Calculated properties

Compound & Space group & Functional & Mean atomic volume [Å3/atom] \\
\hline
Cu₂Th₅P₂O₈ & I4/mmm, #139 & DFT (r2SCAN) & 15 \\